{"formula": "the gas-phase protolysis AlH(CH3)2 + (CH3)2NNH2 → AlH(CH3N(CH3)NH)(CH3) + CH4", "xc": "ωB97X-D3(BJ)", "length of the new aluminum–nitrogen bond in the first reaction product [angstrom]": 1.84, "Al-N Mayer BO (bond formed, product 1)": 1.37, "q_Al (Hirshfeld, product 1) [e]": 0.45, "H-C distance (new bond, second product) [angstrom]": 1.10, "BO_Mayer(H–C) of the new bond in product 2": 1.00}